First-principles data

We ran r2SCAN+rVV10 on barium-doped Hf0.5Zr0.5O2, antipolar orthorhombic phase (Pbca), 3.12% of cation sites doped, 1.56% of oxygen sites vacant as compensation (film constrained in plane to the (111) net of the polar phase, biaxially strained by 0%, own lowest-energy orientation, alloy modeled by one Zr16Hf15BaO63 SQS) and found that its average Bader charge per Ba atom is 1.54 e, its average Bader charge per Hf atom is 2.73 e, its average Bader charge per Zr atom is 2.68 e and its average Bader charge per O atom is -1.35 e.